Calculated properties

## VTaNbC3 in P3m1, No. 156, neutral vanadium-on-Nb antisite defect, 24-atom cell, from the pure elements
r²SCAN results
formation enthalpy: 0.34 eV

## ZrPtGe2 in Pmn21, No. 31, neutral Pt vacancy defect (VPt), 32-atom cell
r²SCAN results
DOS within ~0.4 eV of E_F: 0.357 states/eV per atom

## Sb4Se3Te2S in Pm, No. 6
PBE+D3(BJ) results
enthalpy of formation: -0.21 eV/atom

## hcp Ir in P63/mmc, No. 194, neutral vacancy (VIr), 36-atom cell, from the pure elements
MACE-MPA-0 (machine-learned potential) results
formation enthalpy: 1.44 eV
expt.: Ir (Fm-3m): vacancy formation energy 1.97 eV